Compound	Case	Functional	Remark	Result
bare GaN(10-10)	band of the C-H stretch of CH3 bonded to N (one mode per cell) at the reacting site after the step Hf(NMe2)4 → Hf(NMe2)3* + NMe2*, 1.0 nm² cell	r2SCAN+rVV10	not checked against measurements; the product may have lower forms	IIR per cell (E ⊥ surface) 0.0 km/mol
clean Si0.25Ge0.75(001)-2×1	band of the symmetric As-H stretch of AsH2 bonded to Si (one mode per cell) at the reacting site after the step AsH3(g) → AsH2* + H* (at the two atoms of one dimer (bare Si and bare Si)), 2.5 nm² cell	GGA-PBEsol	not checked against measurements; the product may have lower forms	IIR per cell (E ⊥ surface) 1.0 km/mol
bare Rh(111)	band of the bend of CH bonded to two C and Rh (the 2nd highest in wavenumber of 6 such; one mode per cell) at the reacting site after the step RuCp2 → Ru(C5H5)* + C5H5*, 1.0 nm² cell	r2SCAN+rVV10	not checked against measurements; the product may have lower forms	IIR per cell (E ⊥ surface) 0.0 km/mol
hydroxylated alpha-Al2O3 (0001) carrying 15.3 × 10¹⁴ bridging OH/cm²	band of the symmetric Al-O stretch of OH bonded to two Al (one mode per cell) at the reacting site after the step O-H* + (O)2HfCl2* → (O)3HfCl* + HCl (earlier: HfCl4 binds at O-H and loses Cl as HCl, then the grafted group loses Cl as HCl to another O-H), slab model with a cell area of 1.4 nm²	GGA-PBEsol	not checked against measurements; the product may have lower forms; less sure, as it couples to atoms that were held; rough, from few k-points	IR intensity per cell summed over both in-plane directions 4.6 km/mol
adsorbate-free Ir(111)	band of the Ir-H stretch of IrH bonded to 9 Ir and Si (one mode per cell) at the reacting site before the step SiH3* → SiH2* + H* (earlier: SiH4 dissociates at its bond to H), slab model with a cell area of 1.0 nm²	r2SCAN+rVV10	not checked against measurements; one H had left the Si atom beforehand, which the equation doesn't show	IIR per cell (E ⊥ surface) 1.6 km/mol
a-InGaZnO4 surface at a coverage of 6.9 OH/nm²	band of the O-H stretch of hydrogen-bonded OH bonded to Ga and In (the lower in wavenumber of 2 such; one mode per cell) at the reacting site after the step O-H* + WF6 → O-WF5* + HF, slab model with a cell area of 1.2 nm²	r2SCAN+rVV10	not checked against measurements; one small patch, and a learned potential made the glass; the product may have lower forms	IIR per cell (E ⊥ surface) 14 km/mol
α-cristobalite SiO2(101) with 4.9 single silanols per nm²	band of the bend of OH bonded to Al and Si (one mode per cell) at the reacting site after the step O-SiMe3* + AlCl3 → O-AlCl2* + SiMe3Cl (earlier: SiMe3(NMe2) binds at O-H and loses NMe2 as HNMe2), 1.6 nm² cell	rev-vdW-DF2	not checked against measurements; the product may have lower forms	IIR per cell (E ⊥ surface) 71 km/mol
OH/H-terminated GaAs(110) (one OH on each surface Ga, one H on each surface As)	band of the torsion of OH bonded to Ga (the 2nd highest in wavenumber of 3 such; one mode per cell) at the reacting site after the step O-H* + MoO2Cl2 → O-MoO2Cl* + HCl, slab model with a cell area of 1.4 nm²	GGA-PBEsol	not checked against measurements; the product may have lower forms	IIR per cell (E ⊥ surface) 17 km/mol